Calculated properties

| formula | case | theory | remark | log10 of the equilibrium fractional coverage by the intact molecule, ignoring reactions (250 °C) |
|---|---|---|---|---|
| (101) face of α-cristobalite (SiO2) bearing 4.9 single silanol groups per square nanometer | aniline adsorbed, at a gas pressure of 10 Pa, in a 1.63 nm² simulation cell | transition-state theory on rev-vdW-DF2//r²SCAN+rVV10 | not checked against measurements | -6.6 |